Computed values

adsorbate-free amorphous HfO<sub>2</sub>, ligand transfer O* + COCl2 → O-COCl* + Cl*, which hands Cl to a top Hf atom (originally bonded to 5 O), 1.19 nm² cell | r2SCAN+rVV10 (remark: not checked against measurements; one patch of a glass that a learned potential made) | activation energy from the adsorbed state 0.41 eV | transition-state energy relative to the separated reactants -0.70 eV | reverse barrier 2.63 eV
Si(110) surface with H termination, reaction SnCl4(g) + H* → SnCl3* + HCl(g) (exchange with a surface group; the two bonds swap partners) at a surface Si atom, 1.25 nm² cell | HSE06-D3(BJ)//r2SCAN+rVV10 with a ωB97M-V cluster correction (remark: not checked against measurements) | activation energy from the adsorbed state 2.20 eV | transition-state energy relative to the separated reactants 1.76 eV | reverse reaction barrier relative to the adsorbed product state 2.19 eV | overall activation energy, largest rise from any state to a later one, with desorption included 2.20 eV
α-cristobalite SiO2(101) with 4.9 single silanols per nm², reaction O-Si(nPr)(OMe)2* + H → O-Si(nPr)(OMe)* + MeOH (ligand's removal by a hydrogen atom; following O-H* + Si(nPr)(OMe)3 → O-Si(nPr)(OMe)2* + MeOH; the grafted Si is bonded to one O of the surface), 1.63 nm² cell | RPBE//r2SCAN+rVV10 (remark: not checked against measurements) | activation energy from the adsorbed state 0.98 eV | transition-state energy relative to the separated reactants 1.03 eV | reverse reaction barrier relative to the adsorbed product state 0.96 eV | overall activation energy, largest rise from any state to a later one, with desorption included 1.03 eV
Si<sub>36</sub>F<sub>8</sub>O<sub>68</sub> model of FSG (SiOF) containing 7 atom % F, reaction Si-O + HCl → Si-Cl + H-O of one molecule with one Si-O bond, at the bond with the lowest transition state found | r2SCAN+rVV10 (remark: barely checked against measurements; the glass is a bond-switching model; probably about 0.2 eV too low, to judge by coupled cluster on molecules) | E<sub>a</sub> (from the molecule's lowest state next to the bond) 1.30 eV
otherwise H-passivated Ge(001)-2×1 surface, reaction SnH4(g) → SnH3* + H* (dissociative adsorption) at the two atoms of one dimer (bare Ge and bare Ge), 2.56 nm² cell | rev-vdW-DF2//r2SCAN+rVV10 (remark: r2SCAN+rVV10 missed its lab check on barriers) | activation energy from the adsorbed state 0.27 eV | transition-state energy relative to the separated reactants -0.18 eV | reverse barrier 1.48 eV | overall energy barrier (largest rise from any state to a later one) 0.27 eV
amorphous Si<sub>3</sub>N<sub>4</sub> with F and NH surface densities of 4.3 and 4.3 nm⁻², respectively, etch step (*N)SiF3 + H(g) → *NH + SiF3(g) (H• breaking the last Si-N back bond, from the N side; once the site has reacted with 2 HF), at a site with one Si that starts bonded to F at 1.57, F at 1.58, F at 1.58 and N at 1.67 Å, whose 1.67 Å bond breaks, 1.16 nm² cell | r2SCAN+rVV10 (remark: this method missed its lab check on barriers; a lower path may exist; its edge-sharing tetrahedra may be unusually reactive; one patch of a glass that a learned potential made; one site of one small amorphous model; semilocal DFT tends to lower or remove radicals' barriers; the surface is metastable, as it has a lower form) | activation energy from the adsorbed state 1.21 eV | transition-state energy relative to the separated reactants 1.11 eV | activation energy of the reverse reaction starting from the adsorbed products 1.35 eV | overall activation energy (maximum energy rise from any state to any later state, desorption included) 1.21 eV
bare (100) face of TiN, reaction PhCOOH → C7H5O2* + H* (by O-H scission, with the H going to the surface's N; PhCOOH = benzoic acid), 1.16 nm² cell | RPBE//r2SCAN+rVV10 (remark: r2SCAN+rVV10 missed its lab check on barriers; a structure isn't fully relaxed; the path was followed in a higher electronic state) | activation barrier from the adsorbed state 0.18 eV | transition-state energy relative to the separated reactants 0.50 eV
H-terminated Si<sub>0.5</sub>Ge<sub>0.5</sub>(100)-(2×1) surface with one H per dimer atom, etch step (*Ge)(*GeH)(*Si)SiH + H2O(g) + H2O(g) → (*Ge)(*GeH)(*Si)Si(OH) + H2(g) + H2O(g) (H2O replacing H, with a second H2O as the proton's relay), at a site where one Si atom starts bonded to H at 1.49, Si at 2.36, Ge at 2.40, Ge at 2.45 Å, 1.22 nm² cell | rev-vdW-DF2//r2SCAN+rVV10 (remark: r2SCAN+rVV10 missed its lab check on barriers; one random arrangement of the alloy) | activation energy from the adsorbed state 1.03 eV | transition-state energy relative to the separated reactants 0.48 eV | activation energy of the reverse reaction, measured from the adsorbed products 1.50 eV | overall energy barrier, desorption included (largest energy rise from any state to any later state) 1.03 eV